Crystal & Case & Theory & Remark & Free energy of activation ΔG$_{act}$ (25 °C, max. rise from reactants or any prior minimum) [kJ mol⁻¹] \\
\hline
the aqueous cleavage of the Si-O bond of Si(OSiH3)(OH)2-OSiH3 (a cluster model of SiO2) by F⁻ with NH4⁺ & 3 further explicit waters, etchant at 1 mol/L, its parts already together, an alternative to the lowest path found, associative path & ωB97M-V/SMD//B3LYP-D4 & this method missed its lab check & 69.4 \\